AMSET without the carriers' screening of phonons (r2SCAN's bands fitted to HSE06's, with spin-orbit coupling) predicts that calcium bismuth tantalate (CaBi₂Ta₂O₉) [Cmc2₁] has a μh (AMSET, 600 K) of 0.0 cm²/(V s), an AMSET power factor S²σ at optimal hole doping at 600 K of 2.1 μW/(cm K²), a Seebeck coefficient calculated with AMSET at 600 K and a hole concentration of 10¹⁹ cm⁻³ of 581 uV/K, a maximum p-type thermoelectric figure of merit at 600 K (assumed κL) of 0.12, an AMSET-calculated p-type mobility at 600 K along the axis with the second-highest mobility of 0.0 cm²/(V s) and an intrinsic hole–polar-phonon scattering rate at 600 K of 624.7 per ps.